{"compound": "Fe4MgNiO8", "space_group": "C2/m", "method": "r²SCAN+U", "minimum iron–oxygen bond distance d_min [Å]": 1.88, "minimum magnesium–oxygen bond distance d_min [Å]": 2.06, "minimum nickel–oxygen bond distance d_min [Å]": 2.06}
{"compound": "Ga5Sc4Zr", "space_group": "P4/mmm", "method": "r2SCAN", "ρλ figure of merit along the worst transport axis [×10⁻¹⁶ Ω m²]": 28.4}
{"compound": "MoPt2Rh6", "space_group": "C2/m", "method": "r2SCAN", "perceptual lightness L*": 90, "a*": 0.00, "b* value": 2, "C* (CIELAB color)": 2}
{"compound": "BHKO9P2V", "space_group": "P-1", "method": "r²SCAN+U shifted to the HSE06 gap", "threshold energy for direct absorption of 1 per micrometer [eV]": 3.27, "calculated blueshift of the absorption onset from the bandgap [eV]": 0.04, "threshold energy for direct absorption of 10 per micrometer [eV]": 5.42, "α_direct at λ = 589 nm [per μm]": 0.00, "η_max of an ideal 0.5 μm thick solar cell (direct transitions only) [%]": 1.7}
{"compound": "Cd2Cl6Ge", "space_group": "P-31m", "method": "r²SCAN+rVV10", "E(VB) − E(VB−1) [eV]": 1.29}
{"compound": "K3VO4·7H2O", "space_group": "P2_1", "method": "r2SCAN", "average volume per atom [A^3/atom]": 10.5}
{"compound": "Hf2InTa", "space_group": "P4/mmm", "method": "r2SCAN", "free-carrier plasma energy without interband screening [eV]": 4.40, "lowest bare plasma energy over all polarisations [eV]": 3.18, "lowest plasmon frequency [eV]": 17.38, "solar energy absorption of an opaque layer [%]": 48, "visible light transmittance of a 10 nm film [%]": 27, "width of the photon-energy range with hyperbolic dispersion [eV]": 0.00}
{"compound": "Ni2Cu5Zn5", "space_group": "C2/m", "method": "r2SCAN", "average volume per atom [A^3/atom]": 12.0}
{"compound": "C2MgO6V", "space_group": "R-3", "method": "r²SCAN+U", "net magnetization [μ_B/atom]": 0.00}
{"compound": "LaMg2Y", "space_group": "Fm-3m", "method": "r2SCAN", "ratio of absorption cross-section to particle volume for a small sphere suspended in water at wavelengths of 400 to 700 nm [μm²/μm³]": 18, "ratio of absorption cross-section to particle volume for a small sphere suspended in water at wavelengths of 700 to 1350 nm [μm²/μm³]": 5.9}
{"compound": "AgPt2Y2", "space_group": "P4/mbm", "method": "r2SCAN", "Y 4d partial density of states at the Fermi level per eV per Y atom": 0.73, "Pt 5d partial density of states at the Fermi level per eV per Pt atom": 0.14, "Ag 4d partial density of states at the Fermi level per eV per Ag atom": 0.033}
{"compound": "Ba2FN", "space_group": "I4_1/amd", "method": "r2SCAN", "E(VB) − E(VB−1) [eV]": 0.00}